one Cr atom on free-standing monolayer 1H-WSe2 with two Se vacancies, one in each face and as close as they can be was studied in RPBE on r²SCAN+rVV10 geometries (remark: the same calculation in r2SCAN+rVV10 missed its lab check), where its binding energy (at its deepest site, against the free atom, positive if bound) equals 1.77 eV and its energy relative to an adatom on the pristine sheet (at its deepest site) equals -1.36 eV.
the nitrogen-on-oxygen substitutional defect in Ga2O3 (amorphous) (charge -1, as a nitride ion, with N bonded to Ga at 1.85 Å, Ga at 1.89 Å, Ga at 1.95 Å, Ga at 1.96 Å) was studied in r2SCAN (remark: a learned potential made the glass), where its highest harmonic wavenumber of the defect's atoms, with the host held equals 776 cm-1 and its Bader charge of that N equals -1.63 e.